{"formula": "MgCd2HgSeTe3", "sg": "P1, triclinic", "xc": "r2SCAN", "mean distance from Hg to its 4 nearest neighbours [Å]": 2.809}
{"formula": "Cs2BaHg2S4", "sg": "C2/m, monoclinic", "xc": "r2SCAN", "mean distance from Hg to its 4 nearest neighbours [Å]": 2.639}